Computed values

We ran r2SCAN meta-GGA on an In atom (bonded to 4 O; to 5 O without the defect; 2.58 Å from the defect) at an O vacancy (charge 0; the missing O was bonded to 3 In and 1 Zn; nearest metals In at 1.8 Å, In at 2.0 Å, Zn at 2.1 Å, In at 2.6 Å and Ga at 3.3 Å) in amorphous phase of In-Ga-Zn-O with 2:1:1 cation stoichiometry (remark: not checked against measurements; a learned potential made the glass; with the core hole its sign may differ) and found that its initial-state In 1s binding-energy shift (relative to its element's mean in the defect-free film) is 0.53 eV and its initial-state In 1s binding-energy shift (relative to the same atom without the defect) is 0.47 eV. We ran r2SCAN + Boltzmann transport with a constant mean free path on the strontium osmium phosphide SrOs2P2 in I4/mmm (r2SCAN structure) (remark: this method missed its lab check) and found that its ordinary weak-field Hall coefficient at 295 K (negative if electron-like) (field along a) is 3.71 ×10⁻¹⁰ m³/C, its ordinary weak-field Hall coefficient at 295 K (negative if electron-like) (field along c) is -1.99 ×10⁻¹⁰ m³/C and its ordinary weak-field Hall coefficient at 295 K (negative if electron-like) (averaged over directions) is 1.81 ×10⁻¹⁰ m³/C. We ran RPBE on pseudomorphic Pt on Zr(0001) (remark: the same calculation in r2SCAN+rVV10 missed its lab check on wetting; the slab's magnetism may be an artefact) and found that its energy per atom to add monolayer 1 from the unstrained bulk metal (negative if it wets) is -1.28 eV, its energy per atom to add monolayer 2 from the unstrained bulk metal is 0.91 eV, its energy per atom to add monolayer 3 from the unstrained bulk metal is 0.42 eV, its change in surface energy from the first monolayer, against the bulk metal is -2.23 J/m², its binding energy per atom of the first monolayer against free atoms (positive if bound) is 6.11 eV and its energy per atom to bury the first monolayer under the substrate's top layer is 0.14 eV. When a parallel bilayer of WSe2 in AbA BcB stacking (sites lettered from the bottom, anions in capitals) is calculated with rev-vdW-DF2 (remark: not checked against measurements), the electrostatic potential step (vacuum above minus below) is -53.3 mV, the interlayer shear mode of rigid layers is 14.9 cm-1, the interlayer breathing mode of rigid layers is 25.4 cm-1, the splitting of the top two valence bands at K is 61 meV and the mean electrostatic potential at the upper layer's atoms minus the lower's is -51.4 mV. When a Ga atom (bonded to 5 O at 1.87 to 2.02 Å) in a-Ga2O3 (defect-free, quenched sample 3) is calculated with HSE06 on r2SCAN geometries (remark: such values missed their lab check; a learned potential made the glass), the quadrupole coupling C_Q of ⁷¹Ga is 6.2 MHz. When the reaction Ir(acac)(CO)2* → Ir(acac)(CO)* + CO* on Ir(111) precovered with 5.0 O per nm² (1.61 nm² cell, acac: acetylacetonate) is calculated with rev-vdW-DF2, the Ir-C distance in the transition state (breaking bond) is 3.00 Å, the magnitude of the transition state's imaginary frequency (rigid slab) is 42 cm-1, the net Bader charge on the adsorbate in the transition state is 0.05 e and the zero-point correction to the forward barrier is -0.02 eV. When a pair of neutral Ni and Sb atoms in vacuum (lowest electronic state found, head-on collision, by centre-of-mass energy) is calculated with scalar-relativistic LDA (remark: not checked against measurements), the distance of closest approach (at 1 eV) is 1.724 Å, the distance of closest approach (at 3 eV) is 1.662 Å, the distance of closest approach (at 10 eV) is 1.524 Å, the distance of closest approach (at 30 eV) is 1.332 Å, the distance of closest approach (at 100 eV) is 1.089 Å and the distance of closest approach (at 300 eV) is 0.861 Å. When the reaction SiF(NH2)2(g) + e⁻ → SiF(NH2)⁻(g) + NH2(g) is calculated with r2SCAN-D4//ωB97X-D3(BJ) (remark: not checked against measurements), the thermochemical threshold energy at 0 K is 2.76 eV. When the second transition state in the aqueous cleavage of the W-O bond of WO2(OH)-OWO2OH (a cluster model of WO3) by HF (3 further explicit waters, etchant at 1 mol/L, a path on which the metal first binds the new group; at this point: W-O breaks) is calculated with B3LYP-D4/C-PCM, the W-O distance (bond to the leaving group) is 3.068 Å and the magnitude of the imaginary frequency is 82 cm-1. We ran ωB97X-D3(BJ) on the transition state of the gas-phase oxidative addition Rh(MeCp) + H2O → RhH(MeCp)(OH) (triplet path) and found that its magnitude of the imaginary frequency is 1101 cm-1, its total Hirshfeld charge on the first reactant's atoms is 0.15 e and its net spin population on the first reactant's atoms is 1.76. We ran transition-state theory on HSE06-D3(BJ)//r2SCAN+rVV10 (no better than guessing on published processes) on the initial uptake of bis(ethylcyclopentadienyl)ruthenium after the inhibitor aniline (100 Pa; a layer with a one-molecule gap in each cell wherever it stays) on Cu2O(100) with 5.6 bridging OH per nm² (a model of copper's native oxide) versus methylated amorphous SiO2 (a model of SiOCH), with 2.8 Si-CH3 and 1.4 OH per nm² (precursor at 10 Pa) (remark: r2SCAN+rVV10 missed its lab check on sticking probabilities; first steps on ideal surfaces, not a film's selectivity; one patch of a glass that a learned potential made; the slab may have a lower form; this approach missed its lab check on selectivity; uptake on SiOCH is rough; uptake on oxidised Cu is rough) and found that its log10 of the uptake rate on oxidised Cu over that on SiOCH (250 °C) is 3.1 and its log10 of the uptake rate on oxidised Cu over that on SiOCH (350 °C) is 2.5. We ran binary-encounter-Bethe (BEB) theory on Hartree-Fock orbitals with an ωB97M-V threshold on gaseous MoCl3(PMe3)2 (name: trichlorobis(trimethylphosphine)molybdenum) (remark: not checked against measurements; Hartree-Fock's electronic state may differ from DFT's) and found that its total electron-impact ionization cross section at 50 eV is 36.3 Å², its total electron-impact ionization cross section at 70 eV is 38.1 Å², its total electron-impact ionization cross section at 100 eV is 36.7 Å², its total electron-impact ionization cross section at 200 eV is 28.6 Å², its total electron-impact ionization cross section at 500 eV is 16.5 Å² and its total electron-impact ionization cross section at 1000 eV is 9.94 Å².